We ran r²SCAN on a Zn atom (bonded to 4 O; 3.78 Å from the defect) at an O vacancy (charge 0; the missing O was bonded to 3 In and 1 Ga; nearest metals In at 2.0 Å, Ga at 2.0 Å, In at 2.2 Å, In at 2.5 Å and Zn at 3.5 Å) in InGaZnO4 (amorphous, low density, 4.75 g/cm³) (remark: such values missed their lab check; a learned potential made the glass) and found that its C_Q(⁶⁷Zn) is 30.4 MHz and its EFG asymmetry parameter η is 0.65.